First-principles data

Crystal, Case, Theory, Remark, Result
HfO2 in the tetragonal P42/nmc phase with 6.25% yttrium and 6.25% phosphorus substitution on the cation sublattice, "relaxed lattice parameters and positions (zero stress), one Hf28Y2P2O64 SQS, no configurational averaging", PBEsol, "not checked against measurements; the tetragonal cell is distorted, and is tetragonal only on average", one third of the trace of the optical dielectric tensor 4.95
the aqueous cleavage of the Si-N bond of Si(NHSiH3)F2-NHSiH3 (a cluster model of silicon nitride) by H2PO4⁻, "3 further explicit waters, etchant at 1 mol/L, associative path", ωB97M-V/SMD//B3LYP-D4, this method missed its lab check, electronic energy of the exit-channel complex relative to the separated-reactant asymptote -105.3 kJ/mol
Al(Me-amd)I2 adsorbed on Al/Cu-terminated η2-CuAl(001) (axes b < c < a), "Me-amd: N,N'-dimethylacetamidinate", rev-vdW-DF2, -, longest C–N bond in the adsorbed species 1.54 Å; d(C–C) in the adsorbate 1.52 Å; d(Al–I) in the adsorbate 2.87 Å
manganese adatom on titanium (0001), -, PBEsol, the same calculation in r2SCAN+rVV10 missed its lab check on metal adatoms; the program warned about an electronic state; functionals disagree on its spin, adsorption energy relative to the free atom (negative = bound) -3.689 eV
reaction Al(N(CH3)2)3* → Al(N(CH3)2)2* + N(CH3)2* on Al/Sc-terminated Al3Sc(111) precovered with 5.4 I per nm², supercell area of 2.03 nm², harmonic transition-state theory on rev-vdW-DF2, "this method missed its lab check on clean surfaces' barriers; any barrier to entering the layer is left out; may be too fast, as any rise to the separated fragments isn't counted", "log10 of the reactive sticking coefficient at 300 °C, neglecting site blocking by the layer -7.3"
GaF3(01-12) with one added GaF3 unit, "reaction Ga(NMe2)* + F* + HNMe2(g) → Ga(NMe2)2* + HF(g) at the added Ga atom (originally bonded to 6 F), 2.01 nm² cell", HSE06-D3(BJ)//r2SCAN+rVV10, not checked against measurements; a state may be metastable, reaction energy of the ligand's uptake -0.31 eV
a-InGaZnO4 (cooling rate 270 K/ps), "O atom (neighbours In at 2.05 Å (which has 5 O), In at 2.08 Å (6 O), In at 2.12 Å (6 O); 3.73 Å from the defect) at an O vacancy (charge 0; the missing O was bonded to 2 In and 1 Ga; nearest metals Ga at 1.1 Å, In at 2.0 Å, In at 3.0 Å, Zn at 3.2 Å and In at 3.6 Å), convolved with a 1 eV broadening function, energies calibrated on the observed peak of ZnO", r2SCAN with half a core hole, not checked against measurements; a learned potential made the glass; includes a lasting rearrangement of the glass, "σ_peak (O K-edge absorption, 1st of 3 peaks) 1.07 Mb; cross section at the 2nd of 3 maxima in the O K-edge NEXAFS 0.79 Mb; peak absorption cross section σ_peak at the oxygen K edge (3rd peak out of 3) 0.88 Mb"
amorphous In-Zn oxide (In:Zn = 1:2), "O atom (bonded to 2 In and 3 Zn; to 2 In and 2 Zn without the defect; 3.61 Å from the defect) at an O vacancy holding two H (charge 0; as two H on metals; the missing O was bonded to 1 In and 3 Zn; nearest metals Zn at 1.9 Å, Zn at 2.0 Å, In at 2.1 Å, Zn at 2.7 Å and Zn at 2.9 Å)", HSE06 on r2SCAN geometries, such values missed their lab check; a learned potential made the glass, ¹⁷O C_Q -2.25 MHz
reaction Ti(CH3CH(CH3)O)2* → Ti(CH3CH(CH3)O)* + CH3CH(CH3)O* on Si/Ti-terminated Ti5Si3(0001), -, rev-vdW-DF2, this method missed its lab check; the program warned about an electronic state; the saddle has no imaginary mode on a rigid slab, barrier height from the adsorbed reactant to the transition state 0.68 eV
the gas-phase reaction Ru(C2H5)Cp(CO)2 + Si(NH2)(OSiH3)3 → Ru(NHSi(OSiH3)3)Cp(CO)2 + C2H6, second reactant: a molecular model of an amino group on oxide; surface modeled: silicon oxynitride, PBE0-D3(BJ)//ωB97X-D3(BJ), not checked against measurements, relative enthalpy ΔH of the singlet TS in step 2 of 3 at 298 K (separated reactants as zero) 72.2 kJ/mol
water attack on GeH3-OH with Ge–O bond rupture under aqueous conditions, "3 additional explicit water molecules, pure water, associative mechanism", ωB97M-V/SMD//B3LYP-D4, this method missed its lab check; the change with temperature is unreliable, "ΔG‡(80 °C, largest rise from reactants or any earlier minimum) 108.0 kJ/mol; log10(k_Eyring/s⁻¹) per bond at 80 °C in pure water -3.1; ΔG‡(160 °C, largest rise from reactants or any earlier minimum) 120.2 kJ/mol; log10(k_Eyring/s⁻¹) per bond at 160 °C in pure water -1.5"
acid hydrolysis of the Si–O bond in the SiO2 cluster model Si(OH)3-OSi(OSiH3)3 by aqueous H3O⁺, "microsolvated by 3 extra waters, 1 mol/L etchant, associative route", PBE0-D3(BJ)/SMD//B3LYP-D4, "this method missed its lab check; the change with temperature is unreliable; probably too high, as the hydronium must stay beside the bond", log10 of the per-bond transition state theory rate in s⁻¹ at 80 °C in 1 M etchant -2.0; log10 of the per-bond transition state theory rate in s⁻¹ at 160 °C in 1 M etchant -1.3